Computed values

Formula & Space group & Theory & Incompressibility [GPa] \\
\hline
Sr3Mg7Ga4 & C2/m & r2SCAN & 39 \\
Cu₃O₂H₂F₄ & #14 & r2SCAN & 66 \\